Calculated properties

BaCeI4 (space group C2/c), neutral Ce-on-Ba antisite, 24-atom cell by PBEsol -> mean outward shift of the defect site's first shell of neighbours -0.114 Å, largest shift of a host atom 0.194 Å